DFT results

C12H8O10P2W2 [P-1]; r2SCAN+rVV10; cohesive energy with spin-orbit coupling: 5.33 eV/atom
CaOs2O6 [P-31m]; r²SCAN; cohesive energy with spin-orbit coupling: 5.52 eV/atom
Na2ZnPtO4 [P2/m]; r²SCAN; cohesive energy with spin-orbit coupling: 3.92 eV/atom
Hf2ON2 [P1]; r²SCAN; cohesive energy with spin-orbit coupling: 7.36 eV/atom